crystal & symmetry & system & functional & remark & result \\
\hline
AuNiSb & F$\bar{4}$3m, #216 & substitutional mercury on the gold site, on 1 of 8 sublattice sites & SCAN+rVV10 & - & DOS within ~0.4 eV of E$_F$ 0.508 states/eV per atom \\
Ti$_2$GaC MAX phase & P6$_3$/mmc, #194 & substitutional vanadium on the gallium site, on 1 of 8 sublattice sites & HSE & - & DOS within ~0.4 eV of E$_F$ 0.348 states/eV per atom; near-E$_F$ spin polarization 3.40 %; M$_{tot}$ per cell 2.979 μB; largest local spin magnetic moment μ$_{spin}$ 2.472 μB \\
V$_6$Ge$_2$P & P31m, #157 & neutral vanadium vacancy (13-fold site), simulation box of 27 atoms & HISS & - & DOS within ~0.4 eV of E$_F$ 0.503 states/eV per atom \\
Ba$_6$Au$_2$Al & Fmmm, #69 & neutral barium vacancy (9-fold site), simulation box of 27 atoms & HSE12s & - & DOS within ~0.4 eV of E$_F$ 0.806 states/eV per atom \\
LaRh$_6$Ge$_4$ & P$\bar{6}$m2, #187 & - & GGA-PBEsol & - & DOS within ~0.4 eV of E$_F$ 0.416 states/eV per atom \\
dhcp silver & - & substitutional ruthenium dopant (site 1 of 2), on 1 of 36 sublattice sites & GGA-PBEsol & - & DOS within ~0.4 eV of E$_F$ 0.359 states/eV per atom; near-E$_F$ spin polarization -5.16 % \\
Cu$_6$Pd$_2$Sn$_3$ & C2/m, #12 & - & r2SCAN+rVV10 & - & DOS within ~0.4 eV of E$_F$ 0.278 states/eV per atom; mixing energy relative to Pd$_8$Sn$_3$ and Cu$_8$Sn$_3$ in the C2/m structure -36.80 meV atom⁻¹ \\
WMo5N3 & P3m1 & neutral Mo vacancy (site 1 of 5), 36-atom cell & r²SCAN & - & DOS within ~0.4 eV of E$_F$ 0.565 states/eV per atom \\
IrAg2Zn5 & C2/m & - & HSE & - & DOS within ~0.4 eV of E$_F$ 0.244 states/eV per atom \\
MoRh$_2$Co & I4/mmm, #139 & neutral rhodium vacancy, simulation box of 32 atoms & BEEF-vdW & - & DOS within ~0.4 eV of E$_F$ 1.032 states/eV per atom; near-E$_F$ spin polarization -24.51 %; M$_{tot}$ per cell 12.97 μB; largest local spin magnetic moment μ$_{spin}$ 1.455 μB \\
PtAu$_2$ & P$\bar{3}$m1, #164 & neutral platinum vacancy, simulation box of 27 atoms & rMS-RPBEl & - & DOS within ~0.4 eV of E$_F$ 0.518 states/eV per atom \\
Rh$_2$AgGa$_2$ & P4/mbm, #127 & neutral gallium vacancy, simulation box of 30 atoms & HSE & - & DOS within ~0.4 eV of E$_F$ 0.332 states/eV per atom \\
In$_3$Se$_4$ & - & sheet & BLYP & - & DOS within ~0.4 eV of E$_F$ 0.230 states/eV per atom \\
rhombohedral Sb & R-3m & Fe substituting for Sb, 1 in 32 & MN12-SX & - & DOS within ~0.4 eV of E$_F$ 0.161 states/eV per atom \\
Nb$_2$W$_3$Si$_3$C$_8$ & P3m1, #156 & substitutional indium on the niobium site (site 1 of 2), x_In = 12.5% & HSEsol & - & DOS within ~0.4 eV of E$_F$ 0.322 states/eV per atom \\
TiAl3-type VPd$_3$ & - & substitutional tungsten on the vanadium site, on 1 of 8 sublattice sites & GGA-PBEsol & doubtful & DOS within ~0.4 eV of E$_F$ 0.824 states/eV per atom; near-E$_F$ spin polarization 13.18 %; M$_{tot}$ per cell 1.885 μB; largest local spin magnetic moment μ$_{spin}$ 1.115 μB \\
TiRh$_6$Al$_5$ & Cmmm, #65 & - & r2SCAN+rVV10 & - & DOS within ~0.4 eV of E$_F$ 0.464 states/eV per atom \\
UCu$_2$As$_2$ & P$\bar{3}$m1, #164 & - & GGA-PBEsol & - & DOS within ~0.4 eV of E$_F$ 1.022 states/eV per atom; near-E$_F$ spin polarization 91.05 %; largest local spin magnetic moment μ$_{spin}$ 1.831 μB \\
PdAu$_{12}$Ag$_3$ & P4/mmm, #123 & - & HSE & - & DOS within ~0.4 eV of E$_F$ 0.253 states/eV per atom \\
ordered Hf$_{3.5}$Ti$_{0.5}$C$_3$N & Cm, #8 & neutral nitrogen vacancy (site 1 of 2), simulation box of 32 atoms & r²SCAN & - & DOS within ~0.4 eV of E$_F$ 0.173 states/eV per atom \\
Hf$_2$Fe$_3$Sn & P6$_3$/mmc, #194 & - & r²SCAN & - & DOS within ~0.4 eV of E$_F$ 0.516 states/eV per atom; near-E$_F$ spin polarization 0.43 %; largest local spin magnetic moment μ$_{spin}$ 2.119 μB \\
TaSn$_2$SSe$_5$ & P3m1, #156 & neutral antisite sulfur on the selenium sublattice (site 5 of 5), simulation box of 36 atoms & AM05 & - & DOS within ~0.4 eV of E$_F$ 0.251 states/eV per atom \\
HfAgZn$_{14}$ & Amm2, #38 & neutral zinc vacancy (next to 12 Zn), simulation box of 32 atoms & r²SCAN & - & DOS within ~0.4 eV of E$_F$ 0.305 states/eV per atom \\
CuNi$_3$Sn$_2$Sb & Cm, #8 & neutral antisite nickel on the tin sublattice (6-fold site), simulation box of 35 atoms & GGA-PBEsol & - & DOS within ~0.4 eV of E$_F$ 0.589 states/eV per atom \\